Simulation summary

According to ωB97M-V//ωB97X-D3(BJ), gaseous Fe(CO)3(SMe2) (name: tricarbonyl(dimethyl sulfide)iron) has a Fe(3d) character of the attached electron's orbital at the anion's equilibrium geometry of 54 %, a C(2p) character of the attached electron's orbital at the anion's equilibrium geometry of 21 %, an O(2p) character of the attached electron's orbital at the anion's equilibrium geometry of 9 %, a C(2s) character of the attached electron's orbital at the anion's equilibrium geometry of 5 %, an excess-electron orbital weight outside the occupied free-atom shells (relaxed anion) of 7 % and an RMS radius of the excess-electron orbital in the relaxed anion of 1.8 Å.

At the ωB97M-V//ωB97X-D3(BJ) level, gaseous FeBr2(CO)4 (name: dibromotetracarbonyliron) shows a Fe(3d) character of the attached electron's orbital at the anion's equilibrium geometry of 66 %, a Br(4p) character of the attached electron's orbital at the anion's equilibrium geometry of 26 % and an RMS radius of the excess-electron orbital in the relaxed anion of 1.8 Å.

At the ωB97M-V//ωB97X-D3(BJ) level, gaseous FeCl(CO)4 (name: tetracarbonylchloroiron) shows a Fe(3d) character of the attached electron's orbital at the anion's equilibrium geometry of 59 %, a C(2p) character of the attached electron's orbital at the anion's equilibrium geometry of 18 %, an O(2p) character of the attached electron's orbital at the anion's equilibrium geometry of 12 %, a C(2s) character of the attached electron's orbital at the anion's equilibrium geometry of 4 % and an RMS radius of the excess-electron orbital in the relaxed anion of 1.6 Å.

At the ωB97M-V//ωB97X-D3(BJ) level, gaseous FeI(CO)3 (name: tricarbonyliodoiron) (remark: a ground state's spin is unsure) shows a Fe(3d) character of the attached electron's orbital at the anion's equilibrium geometry of 66 %, a C(2s) character of the attached electron's orbital at the anion's equilibrium geometry of 10 %, an I(5p) character of the attached electron's orbital at the anion's equilibrium geometry of 9 %, a C(2p) character of the attached electron's orbital at the anion's equilibrium geometry of 9 % and an RMS radius of the excess-electron orbital in the relaxed anion of 1.5 Å.